Within RPBE//rev-vdW-DF2, Ru(10-11) with adsorbed CHCCHCHCCHC (remark: the same calculation in rev-vdW-DF2 missed its lab check) is found to have a formation energy referenced to gas-phase CH4 and H2 of 8.21 eV.
Within HSE06 (relaxed in HSE06), an H2O impurity (one molecule, intact or as two OH) in underdense amorphous InGaZnO4 (4.75 g/cm³) (at a site beside a void where it rests at charge 0 as two hydroxyls, with O bonded to Zn at 2.08 Å, Zn at 2.13 Å, Zn at 2.16 Å, and O bonded to Zn at 1.99 Å, In at 2.12 Å, Fermi level at the conduction band minimum, against water vapour) (remark: a learned potential made the glass; not checked against measurements, and a related check on crystals missed; without dispersion; one site in one model) is found to have a formation energy in charge state 0 of -2.34 eV.